Calculated properties

When HfSi₃C₄ [P3m1, no. 156] (under 5 GPa) is calculated with GFN1-xTB (tight binding) (remark: doubtful), the electron effective mass is 3.21 m_0.
When KCo₂Hg₉ [P6/mmm, no. 191] is calculated with PET-OMat-S (machine-learned potential) (remark: without LO-TO splitting), the ω_max(Γ) is 198 cm⁻¹.
When NaBaZrTaO6 [F-43m] is calculated with SevenNet-l3i5 (machine-learned potential), the longitudinal wave velocity of the polycrystalline aggregate is 6.637 km s⁻¹, the vt (polycrystal) is 3.618 km s⁻¹ and the Debye temperature from elastic wave velocities is 497.5 K.
We ran PBEsol on ordered In₀.₅Al₀.₅N [P3m1, no. 156] and found that its VRH shear modulus G is 72.48 GPa, its aggregate Young's modulus Y (VRH) is 189.3 GPa, its elastic stiffness c11 is 261.8 GPa, its elastic stiffness c12 is 110.9 GPa and its elastic stiffness c13 is 101.8 GPa.
We ran HSE06@PBE on Ga2GeSiO7 [Cm] and found that its calculated minimum vertical band gap is 4.922 eV.
We ran Stillinger-Weber (force field) on ordered Cd₀.₅Zn₀.₅Se [P3m1, no. 156] (under 6 GPa) and found that its lowest optical phonon frequency at Γ (imaginary shown as negative) is 85.25 cm⁻¹.
When TiFe6Si6 [Cmmm] is calculated with PBEsol, the N(E) within ~0.4 eV of EF is 1.196 states/eV per atom and the largest local spin magnetic moment μ_spin is 1.195 μB.
When a nanosheet of GeSb₂SeTe₃ is calculated with HSE06@PBE, the calculated energy gap is 0.52 eV.